compound & functional & result \\
\hline
single As atom adsorbed on a suspended 2H-WS$_2$ monolayer & r2SCAN+rVV10 & ground-state charge for electron chemical potential at midgap 0.00 e \\
vacancy of Sn beside an adatom of H in free-standing monolayer 1T-SnS2 & rev-vdW-DF2 & ground-state charge for electron chemical potential at midgap 1 e \\
vacancy of In beside an adatom of H in free-standing monolayer InSe & r2SCAN+rVV10 & ground-state charge for electron chemical potential at midgap 0.00 e \\
Sc substituting for Se in free-standing monolayer 2H-WSe$_2$ & HSE06 & ground-state charge for electron chemical potential at midgap 0.00 e; largest stable q (signed) 1 e; most negative stable charge state -1 e \\
Mg substituting for S in free-standing monolayer 2H-MoS$_2$ & dielectric-dependent range-separated hybrid r2SCAN & ground-state charge for electron chemical potential at midgap 0.00 e; largest stable q (signed) 1 e; most negative stable charge state -1 e \\
Cr_Mo + H adatom pair in a suspended 2H-MoTe$_2$ monolayer & dielectric-dependent range-separated hybrid r2SCAN & ground-state charge for electron chemical potential at midgap 0.00 e; largest stable q (signed) 1 e; most negative stable charge state -1 e \\